Computed values

- amorphous InGaO_x (In/Ga = 1/2), Ga atom (bonded to 4 O and 1 H; to 4 O without the defect; 1.89 Å from the defect) at interstitial H (charge -1; as H on metal; nearest metals In at 1.8 Å, Ga at 1.9 Å, Ga at 2.6 Å, In at 2.7 Å and Ga at 3.2 Å): LAK on r2SCAN geometries (remark: such values missed their lab check; a learned potential made the glass; usually not the lowest form at this charge) ⁷¹Ga quadrupolar coupling constant C_Q 20.7 MHz